MACE-MPA-0+D3(BJ) (machine-learned potential) predicts that MoSe2Te2W in Cm, No. 8 has a shear modulus (Hill average) of 23.41 GPa, a Young's modulus (Hill average) of 60.66 GPa and a Poisson's ratio (Hill average) of 0.296. r²SCAN+SOC predicts that Pd2InGa in P63/mmc (remark: doubtful: it includes the strain energy of another functional's geometry) has an energy of formation of -0.60 eV/atom. PET-OMat-S+D3(BJ) (machine-learned potential) predicts that a (100) slab of Br4CsCu2Li in I222, No. 23 (t_film = 9.8 Å) has a surface energy of 0.35 J/m2. LDA gives W3Mo in I4/mmm a density of states within about 0.4 eV of the Fermi level of 0.539 states/eV per atom.